Q: What does r2SCAN meta-GGA give for tungsten-site rhenium in WC (No. 187)?
A: The q_Bader(Re) is 1.04 e, the atomic magnetic moment of rhenium is 0 μB, the Ω_rel is -1.1 Å3, the minimum Re-C distance is 2.18 angstrom and the minimum Re-W distance is 2.84 angstrom.

Task: estimate the LAK on r2SCAN geometries result for an O atom (bonded to 2 In and 1 Zn; 3.43 Å from the defect) at an O vacancy holding two H (charge +2; as one H on metal and a hydroxyl; the missing O was bonded to 2 In and 2 Zn; nearest metals Zn at 1.9 Å, In at 2.2 Å, In at 2.5 Å, Zn at 2.6 Å and Ga at 3.3 Å) in amorphous In-Ga-Zn-O (In:Ga:Zn = 1:1:2) (remark: such values missed their lab check; a learned potential made the glass).
Answer: nuclear quadrupole coupling constant C_Q of ¹⁷O 3.82 MHz